DFT results

We ran GGA-PBEsol on intermetallic KRb3Sr4Bi4 (space group I4mm, #107) ((001)-plane biaxial strain: +3.6%) and found that its volume is 48 Å³/atom. When magnesium aluminum zirconium oxide (MgAl2ZrO6) (space group P-3m1, #164) is calculated with GGA-PBEsol, the energy of formation is -3.0 eV/atom. We ran SevenNet-0 (machine-learned potential) on In2O8SbW (space group Cmmm, #65) and found that its shear modulus (Hill average) is 68.04 GPa, its Young's modulus (Hill average) is 180.9 GPa, its Poisson's ratio (Hill average) is 0.330, its longitudinal speed of sound in a polycrystal is 6.093 km/s, its transverse speed of sound in a polycrystal is 3.072 km/s and its elastic Debye temperature is 439.2 K. When BrClLuScSe2 (space group Pmm2, #25) is calculated with SevenNet-l3i5+D3(BJ) (machine-learned potential), the lowest optical phonon at the zone centre (negative if imaginary) is 51.61 cm⁻¹. We ran r2SCAN meta-GGA on AsBi2InO16Ta4 (space group P1, #1) and found that its mean distance from As to its 6 nearest neighbours is 2.256 Å. We ran DFT-LDA on O6PbSiTe (space group P312, #149) and found that its hole mass (harmonic mean over directions) is 0.648 m_e. We ran optB86b-vdW on intermetallic Ag5Sn (space group P-62m, #189) ((0001)-plane biaxial strain: -1%) and found that its density of states within about 0.2 eV of the Fermi level is 0.315 states/eV per atom. When CMgN2 (space group R-3m, #166) (under uniaxial strain of -0.5% in the [0001] direction) is calculated with HSE06 hybrid DFT, the theoretical smallest direct gap is 5.878 eV, the energy relative to the unstrained cell is 0.335 meV/atom and the uniaxial stress, positive in tension is -1.810 GPa. When AgSSb (space group C2/m, #12) (pressurized to 3 GPa) is calculated with PET-OMAD-S (machine-learned potential) (remark: doubtful: it relaxed to a cell whose proportions differ from the given one's by over 8%), the lowest optical phonon at the zone centre (negative if imaginary) is 48.08 cm⁻¹. When magnesium silicide (Mg2Si) (space group P4/nmm, #129) is calculated with HSE12s, the theoretical band gap is 0.0 eV. In the lab, Mg2Si (cubic) shows a band gap of 0.78 eV (indirect). We ran GGA-PBEsol on ZrPb2 (space group Cmcm) (remark: without LO-TO splitting) and found that its top optical phonon is 159 cm-1. When AlAs3Ga3P (space group Pmm2, #25) (under uniaxial strain of -1.5% in the [010] direction) is calculated with GGA-PBEsol, the energy relative to the unstrained cell is 1.856 meV/atom and the uniaxial stress, positive in tension is -1.811 GPa. We ran GGA-PBEsol on CuSn2 (space group R-3m) (on the lattice of AuSn2) and found that its resistivity times mean free path, ρλ (along c) is 11.10 10⁻¹⁶ Ω m². We ran LDA+SOC on cobalt nickel aluminum germanide (Co2Ni4AlGe5) (space group I4/mmm, #139) and found that its density of states within about 0.4 eV of the Fermi level is 0.587 states/eV per atom, its largest spin moment on one atom is 0.315 μB and its largest orbital moment on one atom, in size is 0.025 μB. We ran HLE17 on 2H-WS2 (space group P63/mmc) (+1.2% shear strain between [0001] and [11-20]) and found that its theoretical smallest direct gap is 1.703 eV. Experimentally, unstrained WS2 (P63/mmc) has a smallest direct gap of 1.98 eV (300 K, A exciton transition energy, exciton binding not added). We ran DD-RSH-CAM on Pb2O3 (space group P21/c) (+2% uniaxial strain along [100]) and found that its theoretical band gap is 2.4 eV.